Calculated properties

Q: What does the study of a defect (r2SCAN, against HSE06's band edges) give for Te replacing I (TeI) in SrCa2SbI3 (space group P4/mmm)?
A: The defect formation energy at mid-gap under the most favorable growth conditions is 0.27 eV.